Computed values

PBEsol run on tetragonal BAlP2 (space group P-4m2) finished: transverse speed of sound in a polycrystal = 5.315 km/s, elastic Debye temperature = 700.3 K
PBEsol run on tetragonal SbGa2AlN4 (space group P-4m2) finished: density = 5.678 g/cm³, mean distance to the nearest neighbour = 1.976 Å, lattice constant a = 3.231 Å, lattice constant c = 9.646 Å, mean distance from the Sb site to its 4 nearest neighbours = 2.274 Å